Simulation summary

1. SrAu6Ge (strontium gold germanide) (R-3m, rhombohedral), (11-20) slab, 13.7 Å thick film: DFT-HSE06 DOS within ~0.2 eV of EF 0.238 states/eV per atom
2. La3Au2Si4 (lanthanum gold silicide) (C2/m, monoclinic), (001) slab, 8.3 Å thick film: DFT-PBEsol DOS within ~0.2 eV of EF 0.719 states/eV per atom